Calculated properties

[DFT-HSE06] InSnSb (F-43m, No. 216): volume = 32.3 Å³ per atom
[DFT-HSE06] Mg4RhAu (P4/mmm), on the lattice of Mg4RhCu: density of states within about 0.2 eV of the Fermi level = 0.238 states/eV per atom
[GLLB-SC] Mg2SSe (I-42d): computed band gap = 5.55 eV
[optB86b-vdW] AlB2-type titanium diboride (remark: without LO-TO splitting): highest zone-center phonon frequency = 883 cm⁻¹
[vdW-DF-cx] MgLa2TiO6 (C2/m, No. 12), +2.4% uniaxial strain along [001], other dimensions held: computed band gap = 3.17 eV
[PBEsol+DMFT] niobium diphosphide (C2/m, No. 12), +1.2% uniaxial strain along [010]: computed band gap = 0.00 eV
[DFT-HSE06] Pd2NiIn4 (R-3m, No. 166), on the lattice of Pd2NiSn4: computed band gap = 0.00 eV
[r2SCAN+D3(BJ)-ATM] CdGa4P4Te (R3m, No. 160): formation energy = -0.42 eV per atom
[GLLB-SC] TiSiC2 (P6_3mc, No. 186), at 20 GPa: computed band gap = 1.87 eV
[HSE06+D3(BJ)] MgZn2Cl6 (C2/m, No. 12), on the lattice of MgCd2Cl6: computed smallest direct gap = 5.338 eV
[MACE-MPA-0 (machine-learned potential)] Ga5N2P2As (Imm2, No. 44): shear modulus (Hill average) = 40.67 GPa, Young's modulus (Hill average) = 105.7 GPa, Poisson's ratio (Hill average) = 0.300, Vickers hardness (empirical estimate) = 6.141 GPa, longitudinal speed of sound in a polycrystal = 5.376 km/s, transverse speed of sound in a polycrystal = 2.874 km/s
[DFT-PBEsol] ZrTa2N (P4/nmm): computed band gap = 0.00 eV
[HISS] Mg2RuInGa2 (C2/m, No. 12) (remark: doubtful: the cell and its end members may not have kept one structure): energy of mixing from Mg2RuGa3 and Mg2RuIn3 in the R-3m structure = 21.08 meV/atom
[r2SCAN+rVV10] ZnVF6 (P312, No. 149), on the lattice of ZnNbF6: net magnetic moment = 0.12 μB per atom
[r2SCAN+D3(BJ)] La4Pt4I3Br (Cm, No. 8): hole mass (harmonic mean over directions) = 0.804 m_e, highest zone-centre vibration of the computed cell = 170.7 cm⁻¹, energy of mixing from LaPtI and LaPtBr in the P-3m1 structure = 1.722 meV/atom
[DFT-r2SCAN] Mg5ZnTe3Se3 (R3, No. 146): mean electronic relative permittivity = 4.995, long-wavelength refractive index (mean over directions) = 2.235, birefringence (extraordinary less ordinary index) = 0.010
[rev-vdW-DF2] InNiSb (F-43m, No. 216): formation energy = -0.15 eV per atom
[PET-MAD-S 1.6 (machine-learned potential)] CaAg2In (Fm-3m), at 6 GPa: lowest optical phonon at the zone centre (negative if imaginary) = 93.14 cm⁻¹
[DFT-r2SCAN] Hf3MoSi2 (P2/m, No. 10): volume = 17.4 Å³ per atom
[DFT (LDA)] Al3N2P (I-4m2, No. 119): volume = 12.9 Å³ per atom
[OFR2] Pt3Co (Pm-3m): density of states within about 0.4 eV of the Fermi level = 0.991 states/eV per atom, spin polarisation near the Fermi level = -24.72 %, largest spin moment on one atom = 2.124 μB [experiment: ordered moment = 1.64 μB (Cu3Au type, for Co, atomically ordered)]
[DFT-HSE06] RbMgTlF4 (I4mm, No. 107), +2.4% biaxial strain in the (001) plane, other dimensions held: computed band gap = 5.54 eV
[PET-OMat-S (machine-learned potential)] MgCd2O3 (P-3m1), +0.75% biaxial strain in the (0001) plane: mean lattice thermal conductivity at 300 K = 4.118 W/(m K), lattice thermal conductivity across the c axis at 300 K = 4.207 W/(m K), lattice thermal conductivity along the c axis at 300 K = 3.940 W/(m K), mean lattice thermal conductivity at 300 K with a single isotope of each element = 4.158 W/(m K)
[DFT-PBEsol] Ti2PdN (P6_3/mmc, No. 194): volume = 12.4 Å³ per atom